Calculated properties

| crystal | system | method | m(Ga) within the atomic spheres at t = 128.36 fs [μB] | m(Ga) within the atomic spheres at t = 154.63 fs [μB] | m(Ga) within the atomic spheres at t = 188.46 fs [μB] |
|---|---|---|---|---|---|
| bare GaAs(110) | recoil ejection of Ga from the surface, kick 25° from the outward normal at a random open azimuth to the Ga atom, which has 3 Ga-As bonds to the surface and lies 0.66 Å below the highest atom, 1.35 nm² cell at 0 K, one trajectory after a recoil of 6.752 eV | r²SCAN molecular dynamics | 0.02 | 0.07 | 0.14 |